Computed values

Task: estimate the r²SCAN result for a free-standing (112) slab, 1.09 nm thick, of NbP in I41md (10 atomic layers, unlike faces with the top one Nb-terminated) (remark: magnetic here, unlike the bulk, perhaps spuriously; functionals differ widely on its moments).
Answer: largest atomic moment, m_max 0.64 μB, min. on-site moment μ_min (negative if antiparallel to μ_max) -0.02 μB and net total of the atom-resolved magnetic moments (20-atom cell) 1.28 μB

Q: What does GGA-PBEsol give for a free-standing (0001) slab, 1.39 nm thick, of Co in P63/mmc (7 atomic layers)?
A: The largest atomic moment, m_max is 1.69 μB, the min. on-site moment μ_min (negative if antiparallel to μ_max) is 1.55 μB and the net total of the atom-resolved magnetic moments (7-atom cell) is 11.25 μB.

Q: What does RPBE on rescaled r2SCAN geometries give for a free-standing 1.23 nm diameter [10-10] nanowire of TaN in P-6m2 (56 atoms per repeat, as Ta28N28)?
A: The largest atomic moment, m_max is 0.23 μB, the min. on-site moment μ_min (negative if antiparallel to μ_max) is -0.07 μB and the net total of the atom-resolved magnetic moments (56-atom cell) is 1.90 μB.

Task: estimate the RPBE on rescaled r2SCAN geometries result for a free-standing (112) slab, 1.09 nm thick, of TaP in I41md (10 atomic layers, unlike faces with the top one Ta-terminated) (remark: functionals differ widely on its moments).
Answer: largest atomic moment, m_max 0.07 μB, min. on-site moment μ_min (negative if antiparallel to μ_max) -0.01 μB and net total of the atom-resolved magnetic moments (20-atom cell) 0.12 μB

Task: estimate the PBEsol on rescaled r2SCAN geometries result for a freestanding nanowire (growth direction [110], diameter 1.21 nm) of IrAl in Pm-3m (36 atoms per repeat, as Al18Ir18) (remark: functionals differ widely on its moments).
Answer: largest atomic moment, m_max 0.00 μB

Task: estimate the r²SCAN result for a freestanding nanowire (growth direction [110], diameter 0.6 nm) of W in Im-3m (8 atoms per repeat) (remark: magnetic here, unlike the bulk, perhaps spuriously).
Answer: largest atomic moment, m_max 0.14 μB, min. on-site moment μ_min (negative if antiparallel to μ_max) 0.00 μB and net total of the atom-resolved magnetic moments (8-atom cell) 0.56 μB

Q: What does RPBE on rescaled r2SCAN geometries give for a free-standing (100) slab, 1.04 nm thick, of RhAl in Pm-3m (7 atomic layers, both faces Al-terminated) (remark: the relaxation wasn't fully converged; functionals differ widely on its moments)?
A: The largest atomic moment, m_max is 0.15 μB, the min. on-site moment μ_min (negative if antiparallel to μ_max) is 0.00 μB and the net total of the atom-resolved magnetic moments (7-atom cell) is 0.47 μB.

Task: estimate the PBEsol on rescaled r2SCAN geometries result for a free-standing 0.68 nm thick (110) film of WSi2 in I4/mmm (3 atomic layers, with 5.6 F atoms/nm² adsorbed in an ordered layer on the top face).
Answer: largest atomic moment, m_max 0.18 μB, min. on-site moment μ_min (negative if antiparallel to μ_max) 0.00 μB and net total of the atom-resolved magnetic moments (10-atom cell) 0.31 μB

Q: What does PBEsol on rescaled r2SCAN geometries give for a freestanding nanowire (growth direction [0001], diameter 0.76 nm) of MoP in P-6m2 (10 atoms per repeat, as Mo5P5) (remark: functionals differ widely on its moments)?
A: The largest atomic moment, m_max is 0.08 μB, the min. on-site moment μ_min (negative if antiparallel to μ_max) is 0.00 μB and the net total of the atom-resolved magnetic moments (10-atom cell) is 0.14 μB.

Q: What does r²SCAN give for a freestanding nanowire (growth direction [2-1-10], diameter 1.21 nm) of Ru in P63/mmc (23 atoms per repeat) (remark: magnetic here, unlike the bulk, perhaps spuriously; functionals differ widely on its moments; its moments gain little, and may vanish with more k-points)?
A: The largest atomic moment, m_max is 0.54 μB, the min. on-site moment μ_min (negative if antiparallel to μ_max) is -0.29 μB and the net total of the atom-resolved magnetic moments (23-atom cell) is 1.28 μB.

Q: What does r²SCAN give for decohesion between adjacent (111) planes in Si in Fd-3m (cut between atomic planes 2.36 Å apart)?
A: The largest magnetic moment on any atom after rigid separation by 1.9 Å is 0.22 μB, the largest magnetic moment on any atom after rigid separation by 2.6 Å is 0.25 μB, the largest magnetic moment on any atom after rigid separation by 3.6 Å is 0.26 μB and the maximum local magnetic moment at large rigid separation is 0.26 μB.

Task: estimate the r²SCAN result for a freestanding nanowire (growth direction [2-1-10], diameter 1.54 nm) of WC in P-6m2 (52 atoms per repeat, as W26C26) (remark: magnetic here, unlike the bulk, perhaps spuriously; functionals differ widely on its moments; its moments gain little, and may vanish with more k-points).
Answer: largest atomic moment, m_max 0.28 μB, min. on-site moment μ_min (negative if antiparallel to μ_max) -0.17 μB and net total of the atom-resolved magnetic moments (52-atom cell) 0.37 μB

Task: estimate the r²SCAN result for decohesion at a (10-10) layer of interstitial nitrogen atoms in AlN in P63mc (wurtzite structure, 1.62 N per nm² or 1 per 4 primitive cells of the plane, neutral cell, cut between atomic planes 1.79 Å apart, with Al and N outermost on both sides).
Answer: largest magnetic moment on any atom after rigid separation by 0.25 Å 0.45 μB, largest magnetic moment on any atom after rigid separation by 0.45 Å 0.45 μB, largest magnetic moment on any atom after rigid separation by 0.65 Å 0.45 μB, largest magnetic moment on any atom after rigid separation by 0.9 Å 0.45 μB, largest magnetic moment on any atom after rigid separation by 1.4 Å 0.44 μB and largest magnetic moment on any atom after rigid separation by 2.2 Å 0.44 μB

Q: What does PBEsol on rescaled r2SCAN geometries give for a free-standing 0.63 nm thick (110) film of RuAl in Pm-3m (3 atomic layers, with 7.9 Cl atoms/nm² adsorbed in an ordered layer on the top face) (remark: functionals differ widely on its moments)?
A: The largest atomic moment, m_max is 0.00 μB.

Task: estimate the RPBE on rescaled r2SCAN geometries result for a freestanding nanowire (growth direction [110], diameter 0.82 nm) of MoSi2 in I4/mmm (18 atoms per repeat, as Mo6Si12) (remark: functionals differ widely on its moments; its moments gain little, and may vanish with more k-points).
Answer: largest atomic moment, m_max 0.00 μB

Q: What does PBEsol on rescaled r2SCAN geometries give for a free-standing 0.96 nm diameter [100] nanowire of TiN in Fm-3m (32 atoms per repeat, as Ti16N16) (remark: its moments gain little, and may vanish with more k-points)?
A: The largest atomic moment, m_max is 0.10 μB, the min. on-site moment μ_min (negative if antiparallel to μ_max) is 0.00 μB and the net total of the atom-resolved magnetic moments (32-atom cell) is 0.54 μB.

Q: What does r²SCAN give for decohesion at a (111) layer of beryllium atoms substituting for rhodium in Rh in Fm-3m (4.0 Be per nm² or 1 per 4 primitive cells of the plane, neutral cell, cut between atomic planes 2.19 Å apart)?
A: The largest magnetic moment on any atom after rigid separation by 2.2 Å is 0.38 μB and the maximum local magnetic moment at large rigid separation is 0.37 μB.

Q: What does r²SCAN give for a free-standing 0.65 nm thick (110) film of ZrN in Fm-3m (4 atomic layers) (remark: magnetic here, unlike the bulk, perhaps spuriously; functionals differ widely on its moments)?
A: The largest atomic moment, m_max is 0.31 μB, the min. on-site moment μ_min (negative if antiparallel to μ_max) is -0.01 μB and the net total of the atom-resolved magnetic moments (8-atom cell) is 0.62 μB.

Task: estimate the r²SCAN result for a free-standing (111) slab, 1.15 nm thick, of Nb in Im-3m (12 atomic layers) (remark: magnetic here, unlike the bulk, perhaps spuriously; functionals differ widely on its moments).
Answer: largest atomic moment, m_max 0.53 μB, min. on-site moment μ_min (negative if antiparallel to μ_max) -0.53 μB and net total of the atom-resolved magnetic moments (12-atom cell) 0.00 μB

Task: estimate the PBEsol on rescaled r2SCAN geometries result for a freestanding nanowire (growth direction [111], diameter 0.94 nm) of Mo in Im-3m (12 atoms per repeat) (remark: functionals differ widely on its moments).
Answer: largest atomic moment, m_max 0.00 μB

Task: estimate the RPBE on rescaled r2SCAN geometries result for a free-standing 0.69 nm thick (111) film of TiAl in P4/mmm (indices of the four-atom cell, 3 atomic layers) (remark: functionals differ widely on its moments).
Answer: largest atomic moment, m_max 0.71 μB, min. on-site moment μ_min (negative if antiparallel to μ_max) -0.01 μB and net total of the atom-resolved magnetic moments (6-atom cell) 1.59 μB

Q: What does RPBE on rescaled r2SCAN geometries give for a free-standing 1.12 nm thick (112) film of TaAs in I41md (10 atomic layers, unlike faces with the top one Ta-terminated) (remark: functionals differ widely on its moments)?
A: The largest atomic moment, m_max is 0.51 μB, the min. on-site moment μ_min (negative if antiparallel to μ_max) is -0.01 μB and the net total of the atom-resolved magnetic moments (20-atom cell) is 1.76 μB.

Q: What does r²SCAN give for a free-standing 1.78 nm thick (11-20) film of Os in P63/mmc (13 atomic layers) (remark: the relaxation wasn't fully converged; magnetic here, unlike the bulk, perhaps spuriously; functionals differ widely on its moments)?
A: The largest atomic moment, m_max is 0.54 μB, the min. on-site moment μ_min (negative if antiparallel to μ_max) is -0.01 μB and the net total of the atom-resolved magnetic moments (26-atom cell) is 2.46 μB.

Q: What does r2SCAN on rescaled PBEsol geometries give for a freestanding nanowire (growth direction [110], diameter 0.46 nm) of CoAl in Pm-3m (6 atoms per repeat, as Al3Co3) (remark: partly reconstructed from the ideal cut)?
A: The largest atomic moment, m_max is 1.85 μB, the min. on-site moment μ_min (negative if antiparallel to μ_max) is -0.06 μB and the net total of the atom-resolved magnetic moments (6-atom cell) is 4.35 μB.